Task: estimate the r2SCAN+rVV10 result for LaYbBiTe [F-43m, #216].
Answer: magnetization M 0.00 μ_B/atom

Task: estimate the GGA-PBE result for NiBe [Pm-3m].
Answer: magnetization M 0.00 μ_B/atom

Q: What does r2SCAN+rVV10 give for CrB-type VB?
A: The magnetization M is 0.00 μ_B/atom.

Q: What does GGA-PBEsol give for IrB3S3 [Cmc2_1, #36]?
A: The magnetization M is 0.00 μ_B/atom.

Task: estimate the r²SCAN result for Na4Sn2Si3O12 [R-3c].
Answer: magnetization M 0.00 μ_B/atom

Q: What does r2SCAN+rVV10 give for CsPdPtGe2 [I4mm]?
A: The magnetization M is 0.00 μ_B/atom.

Task: estimate the r²SCAN result for Pb2BiF7 [Imm2, #44].
Answer: magnetization M 0.00 μ_B/atom

Q: What does r²SCAN give for MgInAlO4 [P2/m, #10]?
A: The magnetization M is 0.00 μ_B/atom.

Q: What does r²SCAN give for Na5Sc3O6F2 [R-3m, #166]?
A: The magnetization M is 0.00 μ_B/atom.

Task: estimate the r2SCAN+rVV10 result for TiO2-II [Pbcn, #60].
Answer: magnetization M 0.00 μ_B/atom

Task: estimate the r²SCAN result for SmPdAs [P63mc] (remark: 4f moments left out).
Answer: magnetization M 0.00 μ_B/atom

Q: What does r²SCAN give for Ti4Nb2Ga2C5 [P-3m1, #164]?
A: The magnetization M is 0.00 μ_B/atom.